Computed values

Crystal	Symmetry	System	Theory	Remark	Result
tetragonal Sc6InN7	I4/mmm, tetragonal	-	SevenNet-l3i5 (machine-learned potential)	-	elastic constant C44 126.0 GPa; Poisson's ratio (Hill average) 0.236
(11-20) rhombohedral ordered Cd0.75Hg0.25S0.5Se0.5 surface	R3m, rhombohedral	slab thickness = 8.4 Å	DFT (LDA)	doubtful: it includes the strain energy of another functional's geometry	surface energy 0.41 J/m²